Simulation summary

PbY₂Te₄ (P2/m); r2SCAN+rVV10; Brillouin figure (n⁷p²/ρv)_max 2967.8 10⁻⁹ m² s/kg; pressure coefficient of the mean refractive index 32.62 10⁻³ per GPa; largest stress-optical coefficient 50.1 per TPa; maximum acousto-optical figure of merit n⁶p²/(ρv³) for longitudinal sound waves 97.58 10⁻¹⁵ s³/kg
Na₂Sb(AsF₆)F₆ (R3̄); r2SCAN; crystal density 3.41 g/cm3; energy above the lowest-energy combination of other phases 0 meV per atom; E_coh 3.79 eV per atom
C2H12B10 (C2/m); r2SCAN+rVV10; net magnetization 0.00 μB/atom
Zr₃P (I4̄); r2SCAN; net magnetization 0.00 μB/atom
DyS₂ (P4/nmm); r2SCAN; formation energy from the elements -1.94 eV per atom
NaLuHg₂O₄ (P2/m); r2SCAN; crystal density 8.79 g/cm3; energy above the lowest-energy combination of other phases -19 meV per atom; E_coh 3.97 eV per atom
CaZnBeN2 (P3m1); r2SCAN; largest principal effective mass of holes 1.68 m₀; energy separation between the highest and second-highest valence bands at the VBM k-point 0.00 eV; minimum direct CB1–CB2 splitting near the CBM 1.75 eV; minimum VB1–VB2 splitting over states near the VBM 0.00 eV; abs(E_c↑ − E_c↓) 0.00 eV; splitting between the spin-up and spin-down valence band maxima 0.00 eV
LiCa₂Ta₃O₁₀ (I4̄m2); HSE06; net magnetization 0.00 μB/atom
Sb₃O₃(BO₃) (P6₃/m); r2SCAN, of the electrons alone, at long wavelengths; real part of the refractive index 1.775; double refraction 0.225
RbPdTlP₂ (Cmcm); r2SCAN; mean atomic volume 26.8 Å³ per atom
MgNiF₆ (P312); r2SCAN+U; formation energy from the elements -2.40 eV per atom
NaIrPbH6 (F-43m); r2SCAN; net magnetization 0.00 μB/atom